DFT results

When TiV₂O₄ in Fd3̄m, cubic is calculated with r2SCAN+rVV10, the G is 62 GPa and the Young's modulus is 168 GPa. We ran r2SCAN on CrP in Pnma, orthorhombic and found that its G is 92 GPa and its Young's modulus is 204 GPa. When Ni3In in Pm-3m is calculated with r2SCAN, the G is 77 GPa and the Young's modulus is 201 GPa. We ran r2SCAN on Y₄TlInSe₂ in P6̄m2, hexagonal and found that its G is 33 GPa and its Young's modulus is 85 GPa.